Computed values

ωB97M-V/SMD//B3LYP-D4 gives the second transition state in the aqueous cleavage of the Ga-N bond of GaF2(H2O)-NHGa(OH)2(H2O) (a cluster model of GaN) by H2O2 (keeping its O-O bond) (3 further explicit waters, etchant at 1 mol/L, a path on which the metal first binds the new group; at this point: Ga-N breaks) a Ga-N Wiberg bond order (bond to the leaving group) of 0.10, an intrinsic atomic orbital charge on the central Ga of 1.41 e and an intrinsic atomic orbital charge on the leaving N of -0.99 e.